Calculated properties

At the r2SCAN meta-GGA level, trigonal zirconium tungsten niobium carbide ZrWNbC3 in P3m1, No. 156 (remark: doubtful: it includes the strain energy of another functional's geometry) shows a ΔHf of -0.56 eV atom⁻¹. According to DFT (PBE), Pt3Cd3Sn2 in Pm (remark: doubtful: it includes the strain energy of another functional's geometry) has a ΔHf of -0.27 eV atom⁻¹.